Computed values

HSE06 predicts that interstitial H near the interface of Si₃N₄ on the polar faces of GaN (5.0 Å from interface 1 into the amorphous Si₃N₄ layer, Ga-polar GaN(0001) in contact with a-Si₃N₄, +1 charge state bonded to 1 N, -1 charge state bonded to 1 Si) (remark: one site in one model; shallow levels aren't counted; its depth differs with its charge) has a stable charge with the Fermi level at the VBM of GaN of 1 e and a stable charge with the Fermi level at the CBM of GaN of -1 e.

TASK predicts that (V_N + F) near the interface of GaN(0001) with overlying Al₂SiO₅ (Al₂SiO₅/GaN interface 2, nitrogen-polar (0001̄) orientation of the GaN, 0.8 Å into the GaN) (remark: one site in one model; shallow levels aren't counted; includes a wider rearrangement of the stack; its depth differs with its charge) has a stable charge with the Fermi level at the VBM of GaN of 2 e and a stable charge with the Fermi level at the CBM of GaN of 0.00 e.